crystal & symmetry & system & functional & remark & result \\
\hline
Mg$_5$ZnSe$_3$Te$_3$ & P3m1 & (11-20)-plane biaxial strain: -0.75% & hybrid DFT (HSE06) & - & CBM effective mass 0.20 m_0 \\
TaTi4S6Se4 & P3m1 & - & r2SCAN+rVV10 & - & average volume per atom 20.4 Å³/atom \\
Li$_2$SnGeS$_4$ & Cm & (100)-plane biaxial strain: -1% & LAK & doubtful & harmonic average of the effective mass of holes over crystal directions 0.706 m_0 \\
Cd5SnS5Te & P3m1 & on the lattice of Pb5SnS5Te & hybrid DFT (HSE06) & - & calculated minimum vertical band gap 1.548 eV \\
HfPd$_8$ intermetallic & I4/mmm & - & GFN1-xTB (tight binding) & - & Hill shear modulus 34.68 GPa; VRH-averaged elastic modulus E 95.55 GPa; single-crystal elastic constant C11 197.9 GPa; single-crystal elastic constant C12 85.95 GPa; single-crystal elastic constant C13 111.0 GPa; single-crystal elastic constant C33 160.4 GPa \\
cesium titanium tungsten nitride Cs$_2$TiWN$_4$ & I-4 & - & MACE-MPA-0 (machine-learned potential) & - & average volume per atom 20.3 Å³/atom \\
Fe2Co3PtNi2 & Cmmm & - & MS0 & - & total magnetic moment per atom 1.64 μ_B/atom \\
SrMg$_5$ intermetallic & P6/mmm & - & BLYP & without LO-TO splitting & highest optical phonon frequency at Γ 276 cm^-1 \\
hafnium titanium nickel silicide HfTiNi$_2$Si$_2$ & R3m & under biaxial strain of -1.5% in the (0001) plane, other dimensions fixed & hybrid DFT (HSE06) & - & mean NN distance 2.370 Å; minimum distance from Ti to its nearest neighbors 2.355 Å; maximum distance from Ti to its first-shell neighbors 2.393 Å \\
SrCa$_5$Pt$_3$Li$_3$ intermetallic & Cm & - & hybrid DFT (HSE06) & - & calculated band gap 0.00 eV \\
barium ruthenium oxide Ba$_3$RuO$_5$ & Immm & - & MACE-MPA-0 (machine-learned potential) & - & B$_0$ 83 GPa \\
barium iridium oxide Ba$_2$IrO$_4$ & I4/mmm & under biaxial strain of +1.6% in the (100) plane, other dimensions fixed & DFT (r2SCAN) & doubtful & E$_{strain}$ 6.413 meV per atom \\
sodium gold telluride NaAuTe$_2$ & C2/m & (001)-plane biaxial strain: +2% & DFT (r2SCAN) & - & unit cell dimension a 10.26 Å; length of lattice vector b 4.171 Å; volumetric mass density 6.105 g cm⁻³; mean NN distance 2.846 Å; minimum distance from Au to its nearest neighbors 2.703 Å; maximum distance from Au to its first-shell neighbors 2.703 Å \\
cobalt scandium oxide CoSc$_2$O & R-3m & - & r2SCAN+rVV10 & - & average volume per atom 13.4 Å³/atom \\
Ti2Nb3CrN6 & P3m1 & on the lattice of Hf2Nb3CrN6 & PBEsol+DMFT & - & calculated band gap 0.00 eV \\
AuSbTe & C2/m & - & PET-OMAD-S (machine-learned potential) & - & enthalpy of formation -0.03 eV atom⁻¹ \\
Pb$_5$S$_4$Se & I4/m & - & DFT (r2SCAN) & - & single-crystal elastic constant C13 16.69 GPa; single-crystal elastic constant C33 136.6 GPa; single-crystal elastic constant C44 19.33 GPa; Poisson's ratio (Voigt–Reuss–Hill average) 0.267; longitudinal wave velocity of the polycrystalline aggregate 3.594 km/s; shear sound speed (polycrystalline) 2.026 km/s \\
BaBiCuS3 & Cmcm & - & DFT (r2SCAN) & doubtful & harmonic average of the effective mass of holes over crystal directions 2.453 m_0 \\
barium manganese indium oxide Ba$_2$MnIn$_2$O$_6$ & R-3m & - & DFT (LDA) & doubtful: it includes the strain energy of another functional's geometry & enthalpy of formation -1.95 eV atom⁻¹ \\
ZrTeHI & R3m & - & PET-OMat-S+D3(BJ) (machine-learned potential) & - & enthalpy of formation -0.99 eV atom⁻¹ \\
C4H10Br2AuN10 & P-1 & - & BEEF-vdW & doubtful: it includes the strain energy of another functional's geometry & enthalpy of formation 0.03 eV atom⁻¹ \\
V$_6$AlSn intermetallic & P-3 & - & hybrid DFT (HSE06) & - & DOS near E$_F$ (about ±0.4 eV) 0.867 states/eV per atom \\
NiSi & Pmmm & - & LAK & - & DOS near E$_F$ (about ±0.4 eV) 0.336 states/eV per atom \\
Au$_3$Ag intermetallic & Pmm2 & - & HISS & - & calculated band gap 0.00 eV \\